Computed values

PBEsol run on BaAu2P4 (I4/mmm) finished: compression modulus = 86 GPa
PBEsol run on Al4GaP3Se3 (Pmm2) finished: compression modulus = 57 GPa
PBEsol run on CuCdAlSe3 (Cm) finished: compression modulus = 64 GPa
PET-MAD-S 1.6 (machine-learned potential) run on TaRuGe (P-6m2) finished: compression modulus = 196 GPa
PBEsol run on KNaIn2I4 (P2/m) finished: compression modulus = 16 GPa
PET-MAD-S 1.6 (machine-learned potential) run on Zn2Sn2Bi3As (C2) finished: compression modulus = 42 GPa
HSE06 run on VGe2W3 (P4/mmm) finished: compression modulus = 240 GPa
HSE06 run on CsCo2P2 (I4/mmm) finished: compression modulus = 66 GPa
vdW-DF-cx run on ScTaAl4 (F-43m) finished: compression modulus = 122 GPa
PET-OMAD-S (machine-learned potential) run on Be2Zn3S4Te (R3m) finished: compression modulus = 74 GPa
B3PW91 run on cubic perovskite BaSiO3 finished: compression modulus = 205 GPa
PBEsol run on LiYAuAl (F-43m) finished: compression modulus = 88 GPa